[r2SCAN+rVV10] SiH3(NMe2) adsorbed on bare TiC(100), coverage 0.82 per nm², intact (remark: at best metastable, as a reacted form is lower in r2SCAN+rVV10): deformation energy of the surface = 0.24 eV, deformation energy of the adsorbate = 2.40 eV, interaction energy of the deformed adsorbate and surface = -4.36 eV, nonlocal dispersion term of the adsorption energy = -0.51 eV
[r2SCAN+rVV10] CoCp(CO)2 adsorbed on chlorinated rutile TiO2(110), with 2.6 terminal Cl and 2.6 bridging Cl per nm², molecular adsorption, coverage 0.87 nm⁻²: deformation energy of the surface = 0.17 eV, deformation energy of the adsorbate = 0.04 eV, interaction energy of the deformed adsorbate and surface = -1.35 eV, nonlocal dispersion term of the adsorption energy = -0.50 eV
[r2SCAN+rVV10] SiMe3(NHSiMe3) adsorbed on hydroxylated hexagonal La2O3(0001), with 10.0 OH per nm², molecular adsorption, coverage 0.83 nm⁻² (remark: one of several forms of this termination; the surface is metastable, as it has a lower form; a bond of the surface opens): deformation energy of the surface = 0.15 eV, deformation energy of the adsorbate = 0.07 eV, interaction energy of the deformed adsorbate and surface = -1.25 eV, nonlocal dispersion term of the adsorption energy = -0.60 eV
[r2SCAN+rVV10] N2O adsorbed on bare In0.5Ga0.5As(110), coverage 0.69 per nm², intact (remark: the alloy is an ordered stand-in): deformation energy of the surface = 0.01 eV, deformation energy of the adsorbate = 0.00 eV, interaction energy of the deformed adsorbate and surface = -0.36 eV, nonlocal dispersion term of the adsorption energy = -0.14 eV, zero-point energy change on adsorption = 0.02 eV, highest harmonic wavenumber of the adsorbate = 2364 cm-1